Computed values

When the dissociation of gaseous Zn(OSiH3) into Zn and SiH3O is calculated with B2GP-PLYP-D3(BJ)//ωB97X-D3(BJ) (remark: not checked against measurements), the bond strength (BDE, 0 K) is 2.16 eV.

We ran r2SCAN-D4//ωB97X-D3(BJ) on the vapor-phase elimination of atomic O from HfOF2 to give HfF2 (remark: not checked against measurements; the spin-orbit correction may lower a closed shell slightly too much) and found that its bond strength (BDE, 0 K) is 7.10 eV.

We ran ωB97M-V//ωB97X-D3(BJ) on the gas-phase dissociation HfCl3(OMe) → HfCl2(OMe) + Cl (remark: not checked against measurements) and found that its bond strength (BDE, 0 K) is 5.30 eV.

When the gas-phase dissociation Al(allyl) → Al + allyl is calculated with B2GP-PLYP-D3(BJ)//ωB97X-D3(BJ) (remark: not checked against measurements), the bond strength (BDE, 0 K) is 2.63 eV.

We ran PBE0-D3(BJ)//ωB97X-D3(BJ) on the gas-phase dissociation BuPO3H2 → CH3CHCH2CH2P(O)(OH)2 + H (parent molecule: butylphosphonic acid) (remark: not checked against measurements) and found that its bond strength (BDE, 0 K) is 4.00 eV.

We ran B2GP-PLYP-D3(BJ)//ωB97X-D3(BJ) on the vapor-phase elimination of atomic H from CH3Br to give CH2Br (remark: not checked against measurements) and found that its bond strength (BDE, 0 K) is 4.18 eV.

We ran PBE0-D3(BJ)//ωB97X-D3(BJ) on the dissociation of gaseous BI into B and I atoms (remark: not checked against measurements) and found that its bond strength (BDE, 0 K) is 3.48 eV.

We ran B2GP-PLYP-D3(BJ)//ωB97X-D3(BJ) on the gas-phase dissociation FeCpCl(CO)2 → FeCpCl(CO) + CO (remark: not checked against measurements; a ground state's spin is unsure) and found that its bond strength (BDE, 0 K) is 1.50 eV.